{"formula": "Ni2LaNO5", "sg": "P1, #1", "xc": "r2SCAN+U", "maximum magnetic moment on an individual atom [μB]": 1.66, "saturation magnetization [T]": 0.00, "energetic preference for ferromagnetism over the lowest-lying alternative ordering [meV per magnetic atom]": -103}